We ran r2SCAN on TiNb5Mo6 (Immm) and found that its energy of formation is -0.1 eV per atom.
We ran MACE-MPA-0 (machine-learned potential) on ordered K2AgAuSe1.5S0.5 (Imm2) and found that its energy of formation is -0.7 eV per atom.
We ran r2SCAN+D4 on Mg4SbAsN (Cmcm) (remark: doubtful: it includes the strain energy of another functional's geometry) and found that its energy of formation is -0.7 eV per atom.
When Pd5Al2 (C2/c) is calculated with PBEsol, the energy of formation is -0.7 eV per atom.
When Cd4ZnHgS6 (Cm) is calculated with vdW-DF3-opt2, the energy of formation is -0.6 eV per atom.
We ran PBEsol on TaMo5Mn2Ru4 (I4mm) and found that its energy of formation is 0.1 eV per atom.
We ran PET-MAD-S 1.6 (machine-learned potential) on FrLiPo (P4/nmm) and found that its energy of formation is -1.0 eV per atom.
We ran HSE06 on Co5RhNi5 (P1) (remark: doubtful: it includes the strain energy of another functional's geometry) and found that its energy of formation is -0.1 eV per atom.
We ran MACE-MPA-0 (machine-learned potential) on La2Ni2Au (Cmmm) and found that its energy of formation is -0.6 eV per atom.
When Zr3Si2 (P4/mbm) is calculated with SG4, the energy of formation is -1.0 eV per atom. Experimentally, it has a formation enthalpy of -92 kcal/mol (tetragonal).
When AcLaTl2Se4 (P2/m) is calculated with HSE06, the energy of formation is -1.6 eV per atom.
When Ti3IrRh2 (P4/mmm) is calculated with PBEsol, the energy of formation is -0.8 eV per atom.